Simulation summary

[DFT-r2SCAN] interstitial O near the interface of Al2O3 on cation-terminated In0.5Ga0.5As(001), 3.0 Å into the In0.5Ga0.5As from interface 2, the lower cation-terminated (001) face of In0.5Ga0.5As against Al2O3, bonded to 1 As + 1 Ga at charge 0, bonded to 2 Al + 1 Ga at charge -2 (remark: one site in one model; one charge is only metastable; its depth differs with its charge; the same calculation in HSE06 missed its lab check): thermodynamic charge-state transition energy (0/-2) from the valence band top of In₀.₅Ga₀.₅As = 0.60 eV
[DFT-HSE06] In vacancy near the pseudomorphic In₀.₅Ga₀.₅As/InP(001) interface, 6.7 Å from the interface 1 plane, in InP, coordinated to 4 P (remark: one site in one model; a metastable level; the defect moves or rebonds away from this site; not converged with the cell's size; this method missed its lab check): thermodynamic charge-state transition energy (-1/-2) from the valence band top of In₀.₅Ga₀.₅As = 0.35 eV, energy from the -1/-2 defect transition level up to the In₀.₅Ga₀.₅As CBM = 0.17 eV, thermodynamic charge-state transition energy (-1/-2) from the valence band top of InP = 0.81 eV, energy from the -1/-2 defect transition level up to the InP CBM = 0.51 eV